DFT results

PBEsol+D3(BJ) run on Sr2MgCdAl8 (Immm) (remark: doubtful: it includes the strain energy of another functional's geometry) finished: energy relative to the composition-weighted average of SrMgAl4 and SrCdAl4 in their P6/mmm forms = 0.905 meV per atom